First-principles data

## Al1 Ga3 N4 in R3m, no. 160, uniaxial strain ∥ [11-20]: -1.6%
r²SCAN results
energy relative to the unstrained cell: 2.814 meV/atom
uniaxial stress, positive in tension: -5.101 GPa

## Mg2 O3 Zn1 in P4/nmm, no. 129, uniaxial strain ∥ [100]: +3%
vdW-DF2 results
energy relative to the unstrained cell: 6.049 meV/atom
uniaxial stress, positive in tension: 6.334 GPa